Formula & System & Functional & Remark & Result \\
\hline
the reaction SiCl4* → SiCl3* + Cl* on Si-terminated NbSi2(10-12) precovered with 9.1 Cl per nm² & 1.53 nm² cell & rev-vdW-DF2 & this method missed its lab check on clean surfaces' barriers; the surface itself rearranges; the layer rearranges into a lower form than its reference; the layer has a lower arrangement that the search missed; the barrier may be too high, as the path starts above the reactants' lowest state; counts from the reactant's rearranged layer; the top may be too high, as its layer is in a higher form than the reactant's; the search may have missed a lower arrangement of the layer; may include a further rebuilding of the surface; the barrier may be too low, as DFT didn't follow the whole path & barrier height from the adsorbed reactant to the transition state 2.15 eV \\
elementary step Rh(CH$_2$CHCH$_2$)(CO)$_2$* → Rh(CH$_2$CHCH$_2$)(CO)* + CO* on Rh(211) at an H precoverage of 11.2 nm⁻² & cell cross-section 1.07 nm^2 & rev-vdW-DF2 & this method missed its lab check on clean surfaces' barriers & barrier height from the adsorbed reactant to the transition state 0.21 eV; transition-state energy referenced to the vapour-phase reactant -3.13 eV \\
reaction Ti(N(CH3)2)3(Cp)* → Ti(N(CH3)2)2(Cp)* + N(CH3)2* on Si-terminated C54-TiSi2(111) precovered with 7.7 CH3 per nm² & cell cross-section 1.82 nm^2 & optB88-vdW//rev-vdW-DF2 & the same calculation in rev-vdW-DF2 missed its lab check on clean surfaces' barriers; the surface itself rearranges; an adsorbed state may be short-lived; the barrier may be too high, as the path starts above the reactants' lowest state; the layer rearranges into a higher form than its reference, and a lower one may exist & barrier height from the adsorbed reactant to the transition state 2.23 eV \\
CH$_3$CH$_2$C* dissociation to CH$_3$CHC* + H* on the Ti$_5$Si$_3$(0001) surface exposing both Si and Ti & - & rev-vdW-DF2 & this method missed its lab check; the program warned about an electronic state; the barrier may be too low, as DFT didn't follow the whole path & barrier height from the adsorbed reactant to the transition state 0.80 eV \\
elementary step C$_2$H$_4$* → 2 CH$_2$* on HfSi(210) with Si termination (indexed with b < c < a) & - & optB88-vdW//rev-vdW-DF2 & the same calculation in rev-vdW-DF2 missed its lab check & barrier height from the adsorbed reactant to the transition state 1.34 eV; transition-state energy referenced to the vapour-phase reactant 0.49 eV \\
the reaction CoCl2* → CoCl* + Cl* on Al/Co-terminated CoAl(110) precovered with 3.3 CH3CH(CH2)CH3 per nm² & 0.91 nm² cell & r2SCAN+rVV10//rev-vdW-DF2 & the same calculation in rev-vdW-DF2 missed its lab check on clean surfaces' barriers; the energy of spin polarization is rev-vdW-DF2's; the saddle has no imaginary mode on a rigid slab; the barrier may be too low, as DFT didn't follow the whole path; the slab's lower magnetic state isn't used; may be off by tenths of an eV, from the treatment of spin & barrier height from the adsorbed reactant to the transition state 0.42 eV; E$_a$,rev (from separately adsorbed products) 1.46 eV \\
H transfer to the surface, AlH$_3$(N(CH$_3$)$_3$)* → AlH$_2$(N(CH$_3$)$_3$)* + H*, on Al/Ru-terminated RuAl(110) & - & rev-vdW-DF2 & this method missed its lab check; it probably has a faster way to split & barrier height from the adsorbed reactant to the transition state 0.07 eV; transition-state energy referenced to the vapour-phase reactant -3.64 eV \\
NiCl$_2$* dissociation to NiCl* and Cl* on the Al/Ni-terminated NiAl(110) surface with 22.4 preadsorbed Ni atoms per nm² & cell cross-section 0.94 nm^2 & optB88-vdW//rev-vdW-DF2 & the same calculation in rev-vdW-DF2 missed its lab check on clean surfaces' barriers; the surface itself rearranges; the layer rearranges into a higher form than its reference, and a lower one may exist; an adsorbed state may be short-lived; the saddle has no imaginary mode on a rigid slab; the program warned about an electronic state; the saddle is mainly another motion than the bond's breaking & barrier height from the adsorbed reactant to the transition state 0.35 eV \\